Q: What does time-dependent LDA give for double perovskite LiLa2RuO6?
A: The energy loss at the strongest EEL peak by time-dependent density functional theory is 30.6 eV.

Task: estimate the time-dependent r2SCAN result for intermetallic IrAl5 (I4/mcm, no. 140).
Answer: energy loss at the strongest EEL peak by time-dependent density functional theory 16.9 eV

Q: What does time-dependent r2SCAN give for CaC6 (calcium carbide) (P63/mmc, no. 194)?
A: The energy loss at the strongest EEL peak by time-dependent density functional theory is 23.1 eV.

Q: What does time-dependent r2SCAN give for CoFeS4 (cobalt iron sulfide) (P21/c, no. 14)?
A: The energy loss at the strongest EEL peak by time-dependent density functional theory is 24.7 eV.